Calculated properties

We ran DFT-PBEsol on half-Heusler LiCdP in F-43m and found that its volume is 18.4 Å³/atom.
We ran DFT (LDA) on Sr3HfNb2O9 in P4/mmm and found that its calculated band gap is 0.00 eV.
We ran PET-OMAD-S (machine-learned potential) on Cs5NaSe3 in P-62m and found that its bulk modulus is 11 GPa.
When W3S5Se in Cm is calculated with PBE+D3(BJ) (remark: doubtful), the static dielectric constant is 12.1.
When IrCu6Al in R-3m ((0001)-plane biaxial strain: -2%) is calculated with DFT-r2SCAN, the density of states within about 0.2 eV of the Fermi level is 0.481 states/eV per atom, the energy relative to the unstrained cell is 11.26 meV/atom and the mean in-plane stress, positive in tension is -7.143 GPa.
We ran DFT-PBE on InAlSe3 in R-3 (remark: doubtful: it includes the strain energy of another functional's geometry) and found that its formation energy is -0.61 eV/atom.
We ran SevenNet-l3i5+D3(BJ) (machine-learned potential) on InGaSSe in Pm and found that its volume is 25.7 Å³/atom.
We ran rVV10 on Sn2Ga2Te5 in P-3m1 (remark: without LO-TO splitting) and found that its highest zone-center phonon is 150 cm-1.